First-principles data

AgCd2AlS4 [I-42m, tetragonal] / G0W0@r2SCAN (with r2SCAN's spin-orbit coupling added) / theoretical direct QP gap (G₀W₀+SOC): 2.76 eV / theoretical ΔEg (direct minus fundamental, SOC-corrected G0W0): 0.02 eV
BaBS3 [P2_1/c, monoclinic] / G0W0@r2SCAN (with r2SCAN's spin-orbit coupling added) / theoretical direct QP gap (G₀W₀+SOC): 4.22 eV / theoretical ΔEg (direct minus fundamental, SOC-corrected G0W0): 0.00 eV
HgP [R-3m, rhombohedral] / G0W0@r2SCAN (with r2SCAN's spin-orbit coupling added) / theoretical direct QP gap (G₀W₀+SOC): 1.26 eV / theoretical ΔEg (direct minus fundamental, SOC-corrected G0W0): 0.52 eV
Pb3SnO5 [P2_1, monoclinic] / G0W0@r2SCAN (with r2SCAN's spin-orbit coupling added) / theoretical direct QP gap (G₀W₀+SOC): 3.77 eV / theoretical ΔEg (direct minus fundamental, SOC-corrected G0W0): 0.10 eV
bismuth magnesium titanate [R3, rhombohedral] / G0W0@r2SCAN (with r2SCAN's spin-orbit coupling added) / theoretical direct QP gap (G₀W₀+SOC): 4.11 eV / theoretical ΔEg (direct minus fundamental, SOC-corrected G0W0): 0.10 eV
In2Ga4O9 [P-3c1] / G0W0@r2SCAN (with r2SCAN's spin-orbit coupling added) / theoretical direct QP gap (G₀W₀+SOC): 4.20 eV / theoretical ΔEg (direct minus fundamental, SOC-corrected G0W0): 0.09 eV
diantimony tritelluride [C2/m, monoclinic] / G0W0@r2SCAN (with r2SCAN's spin-orbit coupling added) / theoretical direct QP gap (G₀W₀+SOC): 0.57 eV / theoretical ΔEg (direct minus fundamental, SOC-corrected G0W0): 0.07 eV
alpha-stannous sulfide [Pnma, orthorhombic] / G0W0@r2SCAN (with r2SCAN's spin-orbit coupling added) / theoretical direct QP gap (G₀W₀+SOC): 1.67 eV / theoretical ΔEg (direct minus fundamental, SOC-corrected G0W0): 0.31 eV
CaHfN2 [R-3m] / G0W0@r2SCAN (with r2SCAN's spin-orbit coupling added) / theoretical direct QP gap (G₀W₀+SOC): 2.36 eV / theoretical ΔEg (direct minus fundamental, SOC-corrected G0W0): 0.78 eV
C2H4B2O2 [C2/c, monoclinic] / G0W0@r2SCAN / theoretical direct QP gap (G₀W₀+SOC): 6.76 eV / theoretical ΔEg (direct minus fundamental, SOC-corrected G0W0): 0.00 eV
MgSnAsP [I212121] / G0W0@r2SCAN (with r2SCAN's spin-orbit coupling added) / theoretical direct QP gap (G₀W₀+SOC): 1.79 eV / theoretical ΔEg (direct minus fundamental, SOC-corrected G0W0): 0.00 eV
Ba3SrO4 [Pm-3m, cubic] / G0W0@r2SCAN (with r2SCAN's spin-orbit coupling added) / theoretical direct QP gap (G₀W₀+SOC): 3.95 eV / theoretical ΔEg (direct minus fundamental, SOC-corrected G0W0): 0.00 eV
HgZn2Se3 [Cc, monoclinic] / G0W0@r2SCAN (with r2SCAN's spin-orbit coupling added) / theoretical direct QP gap (G₀W₀+SOC): 1.41 eV / theoretical ΔEg (direct minus fundamental, SOC-corrected G0W0): 0.00 eV
Zn2GeSiN4 [P21] / G0W0@r2SCAN (with r2SCAN's spin-orbit coupling added) / theoretical direct QP gap (G₀W₀+SOC): 4.49 eV / theoretical ΔEg (direct minus fundamental, SOC-corrected G0W0): 0.00 eV
rorisite (CaClF) [P4/nmm] / G0W0@r2SCAN / theoretical direct QP gap (G₀W₀+SOC): 9.35 eV / theoretical ΔEg (direct minus fundamental, SOC-corrected G0W0): 0.00 eV
MgCd4Te5 [P3m1, trigonal] / G0W0@r2SCAN (with r2SCAN's spin-orbit coupling added) / theoretical direct QP gap (G₀W₀+SOC): 1.73 eV / theoretical ΔEg (direct minus fundamental, SOC-corrected G0W0): 0.00 eV